DFT results

PBEsol run on monoclinic LaYRu4P4 in C2/m finished: calculated band-gap energy = 0.0 eV
LDA run on tetragonal TiCo2Al2 in I4/mmm, +2% biaxial strain in the (001) plane finished: calculated band-gap energy = 0.0 eV